Calculated properties

Calculations on ordered In0.25Ga0.75P (P3m1, #156) ((10-10) plane strained biaxially by -3.6%) with r2SCAN yield a lowest ω_opt(Γ) (< 0 if imaginary) of 47.15 cm^-1. With r2SCAN, we obtain for In4BSb5 (R3m, #160) a lowest ω_opt(Γ) (< 0 if imaginary) of 26.45 cm^-1. With PBEsol, we obtain for Ni4W (I4/m, #87) (+2.4% [110] uniaxial strain, lateral dimensions fixed) a lowest ω_opt(Γ) (< 0 if imaginary) of 171.8 cm^-1. Calculations on CdBeSe2 (Pmn2_1, #31) with PBEsol yield a lowest ω_opt(Γ) (< 0 if imaginary) of 38.27 cm^-1, an average electronic part of the relative permittivity of 7.013 and an isotropically averaged refractive index n(λ → ∞) of 2.648. Calculations on stannite SnHgCu2Se4 (uniaxial strain ε = +1.5% along [110]) with SevenNet-l3i5+D3(BJ) (machine-learned potential) yield a lowest ω_opt(Γ) (< 0 if imaginary) of 28.93 cm^-1. With rVV10, we obtain for GeBi4Te7 (P-3m1, #164) ((0001) plane strained biaxially by -2%) a lowest ω_opt(Γ) (< 0 if imaginary) of 15.30 cm^-1. With PET-MAD-S 1.6 (machine-learned potential), we obtain for Al2MgSe4 (I-4, #82) a lowest ω_opt(Γ) (< 0 if imaginary) of 86.14 cm^-1, an average lattice thermal conductivity at 300 K of 9.084 W/(m·K), a lattice thermal conductivity perpendicular to the c axis at 300 K of 8.292 W/(m·K), a c-axis component of the lattice thermal conductivity tensor at 300 K of 10.67 W/(m·K) and an isotropic average of the lattice thermal conductivity tensor at 300 K in the absence of isotopic disorder of 9.491 W/(m·K). With PBEsol, we obtain for Ga5As4Sb (R3m) (at 6 GPa) a lowest ω_opt(Γ) (< 0 if imaginary) of 32.90 cm^-1. With r2SCAN, we obtain for Ag3TiF7 (Cm) a lowest ω_opt(Γ) (< 0 if imaginary) of 33.85 cm^-1. With PET-OMAD-S (machine-learned potential), we obtain for HgSnS2 (P3m1, #156) (+1.5% [11-20] uniaxial strain, lateral dimensions fixed) (remark: doubtful: it relaxed to a cell whose proportions differ from the given one's by over 8%) a lowest ω_opt(Γ) (< 0 if imaginary) of 17.13 cm^-1. With PBEsol, we obtain for ordered AlAs0.75Sb0.25 (Pmm2, #25) a lowest ω_opt(Γ) (< 0 if imaginary) of 64.54 cm^-1. Calculations on InPd3Mg3 (R-3m, #166) with PET-OMat-S (machine-learned potential) yield a lowest ω_opt(Γ) (< 0 if imaginary) of 45.04 cm^-1. Calculations on ordered Mg0.2Hg0.8S0.2Te0.8 (I-4m2, #119) ((001) plane strained biaxially by +0.75%) with PBEsol yield a lowest ω_opt(Γ) (< 0 if imaginary) of 14.73 cm^-1. With PBEsol, we obtain for PbSnAu2Ag2O4 (C2, #5) ((001) plane strained biaxially by -0.5%) a lowest ω_opt(Γ) (< 0 if imaginary) of 25.72 cm^-1. Calculations on Ba2N2F (C2/c, #15) with PBEsol yield a lowest ω_opt(Γ) (< 0 if imaginary) of 66.65 cm^-1. With HISS, we obtain for SnPdRhHf (F-43m, #216) a lowest ω_opt(Γ) (< 0 if imaginary) of 53.42 cm^-1.